Calculated properties

* (100)-oriented cobalt digermanide surface in C2/m, slab thickness = 10.8 Å: DFT (LDA) DOS near EF (about ±0.2 eV) 0.524 states/eV per atom
* WCo5Al4 in P4/mmm, (110) surface, 5.9 Å film: DFT-HSE06 DOS near EF (about ±0.2 eV) 0.392 states/eV per atom
* La2Pt2SbP in P3m1: DFT-PBEsol DOS near EF (about ±0.2 eV) 0.433 states/eV per atom, VRH shear modulus G 39.21 GPa, polycrystalline Young's modulus (Hill) 104.8 GPa, elastic constant C11 191.0 GPa, elastic constant C12 115.0 GPa, elastic constant C13 71.90 GPa
* (100)-oriented BaPd2GeAs surface in I4/mmm, slab thickness = 4.4 Å: DFT-HSE06 DOS near EF (about ±0.2 eV) 0.663 states/eV per atom
* CaMgIn in P4/nmm: rVV10 (remark: doubtful) DOS near EF (about ±0.2 eV) 0.446 states/eV per atom
* (101)-oriented NbRu3Ge2 surface in P4/mmm, slab thickness = 8.6 Å: DFT-r2SCAN DOS near EF (about ±0.2 eV) 0.572 states/eV per atom
* CoPd3 in R-3m, (11-20) surface, 6.7 Å film: GAM DOS near EF (about ±0.2 eV) 1.189 states/eV per atom, DOS spin polarization near EF -68.36 %, largest local spin magnetic moment μ_spin 2.189 μB
* WPt8 in I4/mmm: WC DOS near EF (about ±0.2 eV) 0.919 states/eV per atom
* Rb2NbBr2I4 in C2/m: r2SCAN+SOC (remark: doubtful: a missing or small moment may come from starting with too little spin, or none) DOS near EF (about ±0.2 eV) 0.925 states/eV per atom
* (100)-oriented Ti5Cu surface in Cmmm, slab thickness = 8.0 Å: optB88-vdW DOS near EF (about ±0.2 eV) 1.531 states/eV per atom
* Pt2Ni3Sn4 in P3m1, (11-20) surface, 6.2 Å film: DFT-HSE06 DOS near EF (about ±0.2 eV) 0.349 states/eV per atom
* (010)-oriented VNiSi surface in Pnma, slab thickness = 3.5 Å: PBEsol+SOC DOS near EF (about ±0.2 eV) 0.927 states/eV per atom, largest local spin magnetic moment μ_spin 0.681 μB, max. abs. orbital moment on a single atom 0.011 μB